DFT results

When AsGe2P3Zn2 [C2, monoclinic] is calculated with r²SCAN, the shear modulus is 52 GPa and the Young's modulus is 129 GPa.
When perovskite dysprosium orthogallate is calculated with the study of doping limits (r²SCAN, against HSE06's band edges), the p-type doping limit above the valence-band top is 1.09 eV and the n-type doping limit below the conduction-band bottom is 1.202 eV.
When BiIn2Te [P4/mmm, tetragonal] is calculated with r²SCAN+rVV10, the bulk modulus is 51 GPa.
When the (31-1) surface of Ag3BiSe4 [C2/m] is calculated with r²SCAN+rVV10, the surface energy is 0.60 J/m².
When V_Fe⁰ in Fe3SiZr2 [P6_3/mmc, hexagonal] is calculated with r²SCAN, the change of the net moment by a vacancy is -1.15 μB.
We ran r²SCAN on antiperovskite InNTi3 and found that its magnetic moment is 0.00 μB per atom.
When NTi2Zn [Cmcm, orthorhombic] (compare: mixture) is calculated with GGA-PBEsol, the volume in PBEsol is 12.33 Å³ per atom and the formation energy in PBEsol is -1.179 eV per atom.
When Rb4SrI6 [R-3c] is calculated with r²SCAN, the volume is 48.3 Å³ per atom.
We ran r²SCAN+rVV10 on rock-salt HfN [Fm-3m] and found that its lowest plasma frequency of any direction is 9.40 eV, its highest plasma frequency of any direction is 9.40 eV, its plasma frequency along a is 9.40 eV, its plasma frequency along b is 9.40 eV, its plasma frequency along c is 9.40 eV and its root-mean-square Fermi velocity is 11.42 10⁵ m/s.
We ran r²SCAN on the (111) surface of Pd2Te [Cmc21] and found that its surface energy is 0.43 J/m².
When Nb2BN [Cmcm] is calculated with GGA-PBEsol, the shear modulus is 190 GPa and the Young's modulus is 472 GPa.
When ordered CdSe0.8S0.2 [Cmc2_1, orthorhombic] is calculated with r²SCAN+rVV10, the formation energy is -0.74 eV per atom.
When CuHg2InS4 [Pmn2_1, orthorhombic] is calculated with r²SCAN+rVV10, the volume is 23.2 Å³ per atom.
We ran HSE on CsSmTe3Zn [Cmcm, orthorhombic] (remark: 4f levels left out) and found that its calculated band gap is 2.02 eV.
We ran r²SCAN+rVV10 on Al3Fe8 [R-3m, rhombohedral] and found that its volume is 12.0 Å³ per atom.
When FePd2Pt5 [I4/mmm] is calculated with r²SCAN, the formation energy is -0.19 eV per atom.